| formula | symmetry | theory | bulk modulus [GPa] |
|---|---|---|---|
| FeAl₈Si₇O₂₈ | P1, No. 1 | DFT-r2SCAN | 136 |
| Ag₇Cu(P₂O₇)₄ | C2, No. 5 | DFT-r2SCAN | 86 |